Calculated properties

Calculations on the formation of BHN(C(CH3)(NCH(CH3)2))(CH(CH3)2)* and H* from BH2N(C(CH3)(NCH(CH3)2))(CH(CH3)2)* on the (111) surface of copper with optB88-vdW//rev-vdW-DF2 (remark: the same calculation in rev-vdW-DF2 missed its lab check) yield an activation barrier from the adsorbed reactant of 0.69 eV and an energy of the transition state relative to the gas-phase reactant of -0.45 eV. Calculations on dissociative ionization of gaseous Ru(CO)3(NH3) by electron impact to give Ru(CO)2(NH3) + CO⁺ + 2 e⁻ with B2GP-PLYP-D3(BJ)//ωB97X-D3(BJ) (remark: not checked against measurements) yield a thermochemical threshold energy at 0 K of 15.78 eV. With r2SCAN, we obtain for Si at the (10-11)[1-210] symmetric tilt boundary in hexagonal close-packed Ru (solute coverage of 1.52 nm⁻²) (remark: this method missed its lab check) a segregation energy from its most stable site in bulk Ru (negative if bound) (most stable site) of -0.84 eV. With PBEsol ΔSCF on r²SCAN+rVV10 geometries, we obtain for an Al atom (bonded to O and 2 C, and to Si of the surface) of intact adsorbed AlMe2(OiPr) on bare Si(100) slab with p(2×2) dimer buckling (areal coverage of 0.85 per square nanometer) (remark: not checked against measurements; at best metastable, as a reacted form is lower) a core-level Al 2p3/2 binding-energy shift (relative to Al bonded to O and 2 C in gaseous AlMe2(OiPr)) of -1.64 eV. With RPBE, we obtain for vacant O site near the boundary between non-crystalline SiO2 and non-crystalline InGaZnO4 (model 2) (5.4 Å into the amorphous SiO2 from interface 1, total charge 0, reaction: Si-Si + H2O → Si-OH + H-Si) (remark: one path at one site in one model; may include a change elsewhere in the stack; not checked against measurements) a forward barrier of 2.19 eV, a reverse barrier of 1.99 eV and a reaction energy (final less initial state) of 0.19 eV. Calculations on Al-doped polar orthorhombic Hf0.5Zr0.5O2 (Pca2₁) with Al on 6.25% of cation sites and charge-compensating vacancies on 1.56% of O sites ((111)-oriented film at 0% epitaxial strain, biaxial, one Hf15Zr15Al2O63 special quasirandom structure, uniform switching through the Pbcm phase, oxygen ions passing through the cation planes) with r²SCAN+rVV10 (remark: not checked against measurements) yield a switching barrier of 144.8 meV per formula unit, an energy of the reversed state relative to the start, with the dopants left in place of 12.6 meV per formula unit, a spontaneous polarization (half the charge switched along c) of 72.8 μC/cm² and a spontaneous polarization (normal to the film) of 42.5 μC/cm². Calculations on a Zr atom (in Cl2HOZr; bonded to O and 2 Cl, and to 2 O of the surface) of the adsorbed product of the step O-ZrCl3* + H2O → O-ZrCl2(OH)* + HCl (earlier: ZrCl4 binds at O-H and loses Cl as HCl) on α-cristobalite SiO2(101) surface with 4.9 single silanol groups per nm² (areal coverage of 0.61 per square nanometer) with HSE06 ΔSCF on r²SCAN+rVV10 geometries (remark: not checked against measurements; the product may have lower forms; less sure for a transition metal in a compound) yield a core-level Zr 3d5/2 binding-energy shift (relative to Zr bonded to 4 Cl in gaseous ZrCl4) of -1.37 eV. With LDA, we obtain for Fe-doped polar orthorhombic ZrO2 (Pca2₁) with Fe on 6.25% of cation sites and charge-compensating vacancies on 1.56% of O sites (zero pressure, single Zr30Fe2O63 SQS realization, uniform (no nucleation or domain walls) switching via Pbcm with through-plane O displacement past the cations) (remark: not checked against measurements) a switching barrier of 113.3 meV per formula unit, an energy of the reversed state relative to the start, with the dopants left in place of 4.8 meV per formula unit and a spontaneous polarization (half the charge switched along c) of 67.3 μC/cm². With optB86b-vdW on r²SCAN geometries, we obtain for Ni dissolved in TaN (P-6m2) (chemical potentials bounded by the elemental phases or spontaneous vacancy formation, competing compounds not considered) (remark: the same calculation in r2SCAN missed its lab check; this route is in doubt) an equilibrium activation energy of diffusion by Ta vacancies, from its most stable site (Ta-rich) of 6.17 eV and an equilibrium activation energy of diffusion by Ta vacancies, from its most stable site (N-rich) of 3.50 eV. With r²SCAN+rVV10, we obtain for the reaction Si-O + HCl → Si-Cl + H-O of one molecule with one Si-O bond in methylated silica glass (SiCOH) with three Si atoms for every two methyl groups (simulation cell Si27C18O45H54) (attack on Si bonded to 4 O, cleaving one typical 1.62 Å bond to O that bridges 2 Si at 145°) (remark: not checked against measurements; the glass is a bond-switching model) an energy of the molecule beside the bond before it reacts (relative to the free gas and the empty glass) of -0.40 eV. With HSE06-D3(BJ)//r²SCAN+rVV10, we obtain for the reaction H(g) + H* → H2(g) (abstraction by a radical) at a surface N adatom on H-covered GaN(0001) with a 2×2 N-adatom reconstruction (cell cross-section 1.05 nm² parallel to the surface) (remark: r2SCAN+rVV10 missed its lab check on barriers) an activation barrier (from the adsorbed state) of 0.48 eV, a transition-state energy (relative to the separated reactants) of 0.48 eV, a reverse barrier (from the adsorbed products) of 0.12 eV and an overall barrier (largest rise from any state to a later one, desorption included) of 0.48 eV. With optB88-vdW//r²SCAN+rVV10, we obtain for the reaction MoOCl4 → MoOCl3* + Cl* at a full inhibitor layer of aniline (bound by aniline → C6H6N* + ½ H2; 2.6 per nm²), less one molecule per cell, on bare Mo(110) (1.54 nm² cell) (remark: not checked against measurements) a transition-state energy (relative to the separated reactants) of -5.34 eV and an activation barrier (from the adsorbed state) of 0.22 eV.